Computed values

- underdense amorphous InGaZnO4 of density 4.75 g/cm³, Ga atom (neighbours O at 1.80, 1.85, 1.91 and 1.92 Å; nearest metal Zn at 2.81 Å; 4.33 Å from the defect) at an O vacancy (charge +1; the missing O was bonded to 3 In; nearest metals In at 2.0 Å, In at 2.3 Å, In at 2.4 Å, Ga at 3.3 Å and Ga at 3.7 Å): LAK on r2SCAN geometries (remark: a learned potential made the glass; this form is never the stable one in HSE06) l = 0 component of the spin population in the atom's PAW augmentation sphere 0.005 electrons, p spin population ρp inside the atom's PAW sphere 0.008 electrons, d-orbital spin population in the atom's PAW sphere 0.002 electrons
- amorphous SiO2 with 4.1 OH per nm², inhibitor layer of hexanethiol (bound by HexSH + OH* → C6H13S* + H2O), 1.45 nm² cell, 0.7 molecules per nm²: r2SCAN+rVV10 (remark: one patch of a glass that a learned potential made; the slab has a lower form; this layer may not form) highest occupied level of the slab relative to vacuum -6.76 eV, E_LUMO of the slab relative to E_vac -2.06 eV